Computed values

Q: What does r2SCAN+rVV10 give for MoO2Cl2 adsorbed on a full inhibitor layer of (diethylamino)trimethylsilane (bound by SiMe3(NEt2) → C4H10N* + SiC3H9*; 1.3 per nm²) on pristine Mo(110) (slab cell with a surface area of 1.54 nm²)?
A: The minimum O(molecule)–Mo(surface) distance is 2.03 Å, the Δz of the precursor's Mo from the undisturbed layer's top heavy atom, positive above it is 0.6 Å and the q$_{Bader}$ of the adsorbed molecule is -0.89 e.